First-principles data

[phonons alone in r²SCAN, at 300 K] Tb6As5 in C2/m: r2SCAN electron mean free path at room temperature = 15.4 nm
[phonons alone in r²SCAN, at 300 K] eta2-CuAl in C2/m: r2SCAN electron mean free path at room temperature = 26.8 nm